We ran rev-vdW-DF2//r2SCAN+rVV10 on the reaction InBr2* + F* → In vacancy + InFBr2(g) at a top In atom (originally bonded to 6 F) on InF₃(011̄2) (1.17 nm² supercell) (remark: not checked against measurements; a state may be metastable) and found that its E_des of the etch product is 3.30 eV. We ran ωB97M-V//ωB97X-D3(BJ) on gaseous HfF4(py) (name: tetrafluoro(pyridine)hafnium) and found that its C 2p character of the vertically ionized orbital is 98 % and its r_rms of the orbital vacated on vertical ionisation is 1.7 Å.